Calculated properties

Within HSE06, neutral antisite indium on the phosphorus sublattice (In_P) (next to 4 Ga) in Ga3InP3Sb (Pm, no. 6) (32-atom cell, from the pure elements) (remark: doubtful: it includes the strain energy of another functional's geometry) is found to have a ΔE_f of 2.2 eV.
Within HSE06, the neutral zirconium vacancy (V_Zr) (14-fold site) in Bi2PdZr6 (P31m, no. 157) (27-atom cell, from the pure elements) (remark: doubtful: it includes the strain energy of another functional's geometry) is found to have a ΔE_f of 2.7 eV.
Neutral antisite antimony on the gold sublattice (Sb_Au) in Au2SbSr2 (C2/m, no. 12) (30-atom cell, from the pure elements) was studied in r2SCAN, where its ΔE_f equals -0.3 eV.
Within optB88-vdW, the neutral tin vacancy (V_Sn) (site 3 of 3) in Nb6Sn6Sr (P6/mmm, no. 191) (26-atom cell, from the pure elements) (remark: doubtful: it includes the strain energy of another functional's geometry) is found to have a ΔE_f of 2.9 eV.
The neutral indium vacancy (V_In) in As5GaIn4 (I-4, no. 82) (40-atom cell, from the pure elements) was studied in HSE06 (remark: doubtful: it includes the strain energy of another functional's geometry), where its ΔE_f equals 4.3 eV.
A neutral As vacancy in Ti5As3 (P63/mcm) (32-atom cell, Ti-rich) was studied in LDA (remark: doubtful: it includes the strain energy of another functional's geometry), where its ΔE_f equals 1.6 eV.
Within HSE06, neutral antisite zirconium on the titanium sublattice (Zr_Ti) in Pt2Si2TiZr (P-4m2, no. 115) (48-atom cell, from the pure elements) is found to have a ΔE_f of -0.3 eV.
Within SG4, the neutral boron interstitial (B_i) in MoPd6Zn (P4/mmm, no. 123) (32-atom cell, from the pure elements) (remark: doubtful: it includes the strain energy of another functional's geometry) is found to have a ΔE_f of 0.1 eV.
Neutral antisite rhodium on the scandium sublattice (Rh_Sc) (14-fold site) in RhSc6Te2 (P31m, no. 157) (27-atom cell, from the pure elements) was studied in HSE06 (remark: doubtful: it includes the strain energy of another functional's geometry), where its ΔE_f equals -0.3 eV.
Within PET-OMAD-S (machine-learned potential), the neutral aluminum self-interstitial (Al_i) in Al6BaPt (P4/mmm, no. 123) (32-atom cell, from the pure elements) is found to have a ΔE_f of 0.8 eV.
Within LDA, the neutral nitrogen interstitial (N_i) in Al11RuY (P-1, no. 2) (26-atom cell, from the pure elements) (remark: doubtful: it includes the strain energy of another functional's geometry) is found to have a ΔE_f of -2.9 eV.
A neutral I vacancy in a sheet of CuI (36-atom cell, I-rich) was studied in r2SCAN+D3(BJ)-ATM, where its ΔE_f equals 2.8 eV.
The neutral zinc vacancy (V_Zn) (site 2 of 2) in Cd3Se7Zn4 (R3, no. 146) (42-atom cell, from the pure elements) was studied in AM05 (remark: doubtful: it includes the strain energy of another functional's geometry), where its ΔE_f equals 3.2 eV.
The neutral niobium vacancy (V_Nb) in NbSnTi2 (P4/mmm, no. 123) (32-atom cell, from the pure elements) was studied in PBEsol, where its ΔE_f equals 1.8 eV.
The neutral bismuth self-interstitial (Bi_i) in Bi5S8 (F-43m, no. 216) (26-atom cell, Bi-rich) was studied in PBEsol, where its ΔE_f equals -2.0 eV.
Within HSE06, the neutral silicon vacancy (V_Si) in Au2MgScSi2 (P-6m2, no. 187) (24-atom cell, from the pure elements) (remark: doubtful: it includes the strain energy of another functional's geometry) is found to have a ΔE_f of 1.9 eV.
Within HSE06, the neutral carbon interstitial (C_i) in Pt9SnZn2 (P4/mmm, no. 123) (24-atom cell, from the pure elements) (remark: doubtful: it includes the strain energy of another functional's geometry) is found to have a ΔE_f of 2.3 eV.
Within PBEsol, a neutral Rh vacancy in La3Rh2In3 (P-1) (32-atom cell, from the pure elements) is found to have a ΔE_f of 1.5 eV.
Within r2SCAN, neutral antisite indium on the antimony sublattice (In_Sb) (next to 1 Al and 3 Ga) in AlGa4In2Sb7 (Imm2, no. 44) (28-atom cell, from the pure elements) is found to have a ΔE_f of 1.6 eV.
Neutral antisite titanium on the tungsten sublattice (Ti_W) in Al2Ti3W (P4/mmm, no. 123) (24-atom cell, from the pure elements) was studied in HSE06 (remark: doubtful: it includes the strain energy of another functional's geometry), where its ΔE_f equals 0.4 eV.
A neutral N interstitial in Hf2MoGa5 (I4/mmm) (32-atom cell, from the pure elements) was studied in HSE06 (remark: doubtful: it includes the strain energy of another functional's geometry), where its ΔE_f equals 0.5 eV.
Neutral antisite selenium on the antimony sublattice (Se_Sb) (site 3 of 4) in a sheet of Bi2Sb4SeTe8 (30-atom cell, from the pure elements) was studied in LDA (remark: doubtful: it includes the strain energy of another functional's geometry), where its ΔE_f equals 1.3 eV.
The neutral nickel vacancy (V_Ni) in Ga3NiRh2 (P4/mmm, no. 123) (24-atom cell, from the pure elements) was studied in optB88-vdW (remark: doubtful: it includes the strain energy of another functional's geometry), where its ΔE_f equals 0.2 eV.
Within PBEsol, neutral antisite platinum on the niobium sublattice (Pt_Nb) in NbPt6Sn (P4/mmm, no. 123) (32-atom cell, from the pure elements) is found to have a ΔE_f of 1.8 eV.
Within SevenNet-0 (machine-learned potential), the neutral barium vacancy (V_Ba) (4-fold site) in Ba5P2Sb (Fmmm, no. 69) (32-atom cell, from the pure elements) is found to have a ΔE_f of 1.0 eV.
Within SOGGA, the neutral platinum vacancy (V_Pt) (site 1 of 3) in La4Pt3Zn (Pmm2, no. 25) (32-atom cell, from the pure elements) (remark: doubtful: it includes the strain energy of another functional's geometry) is found to have a ΔE_f of 2.1 eV.
Within r2SCAN, the neutral tin vacancy (V_Sn) (9-fold site) in NiSn5Y3 (P31m, no. 157) (27-atom cell, from the pure elements) is found to have a ΔE_f of 0.5 eV.
Within r2SCAN+D3(BJ), neutral antisite hafnium on the platinum sublattice (Hf_Pt) in Hf2PtS6 (P-3m1, no. 164) (36-atom cell, from the pure elements) is found to have a ΔE_f of -3.2 eV.
Within r2SCAN, neutral antisite tin on the silicon sublattice (Sn_Si) (site 5 of 7) in GeSi7Sn6 (Imm2, no. 44) (28-atom cell, from the pure elements) is found to have a ΔE_f of 0.1 eV.
Neutral antisite manganese on the copper sublattice (Mn_Cu) (next to 8 Al and 6 Cu) in Al4Cu3Mn (P4/mmm, no. 123) (32-atom cell, from the pure elements) was studied in MACE-MPA-0 (machine-learned potential), where its ΔE_f equals -0.5 eV.
Within optB88-vdW, a neutral Te-on-Hg antisite in HgTeSe2 (C2/m) (36-atom cell, from the pure elements) (remark: doubtful) is found to have a ΔE_f of 0.9 eV.
The neutral gallium vacancy (V_Ga) (site 1 of 4) in AsGa4N3 (Pmn2_1, no. 31) (32-atom cell, from the pure elements) was studied in r2SCAN, where its ΔE_f equals 4.8 eV.